DFT results

Crystal  Space group  Method  Bulk modulus K [GPa]
MoCr4In  F-43m  HSE  243